1. amorphous InGaZnO4, O atom (bonded to 2 Ga and 1 Zn at 1.85 to 1.95 Å) (the lower in coupling of 2 such), defect-free, quenched sample 8: LAK on r2SCAN geometries (remark: such values missed their lab check; a learned potential made the glass) quadrupole coupling C_Q of ¹⁷O 3.59 MHz